Computed values

compound	case	method	surface energy relative to the bulk and H2 molecules [J/m²]
germanium(001) surface	5.8 Å thick hydrogen-passivated film	DFT-PBEsol	0.597